Calculated properties

Ba2AuZn3Sn4 [P-4m2]
functional: r²SCAN
interband ε2 (0.5 eV): 88
interband ε2 (0.75 eV): 35
interband ε2 (1 eV): 20
interband ε2 (1.25 eV): 11
interband ε2 (1.5 eV): 13
interband ε2 (2 eV): 21

C$_{14}$H$_{10}$ClN$_3$Pd [C2/c]
functional: r²SCAN+rVV10
hole mass (at 2° from c): 3.1 m_e
hole mass (at 2° from the normal to the bc plane): 21 m_e
hole mass (along b): 21 m_e